CdHg3ZnS5 in R3m (at 0.5 gigapascals) was studied in GW (G0W0 from r2SCAN), where its calculated Eg^dir equals 0.741 eV.
ScIn2N3 in Imm2 was studied in r2SCAN, where its lowest zone-center optical phonon frequency (negative if imaginary) equals 108.7 1/cm, its orientationally averaged electronic relative permittivity εr,∞ equals 6.524 and its zero-frequency electronic refractive index (directional average) equals 2.554.
Within OFR2, Cu2Co2PtNi in P4/mmm is found to have a cell volume per atom of 11.7 Å3/atom.
Within PBEsol, BaIr2Cd in R-3m (remark: without LO-TO splitting) is found to have a highest phonon wavenumber at q = 0 (without LO–TO splitting) of 222 1/cm.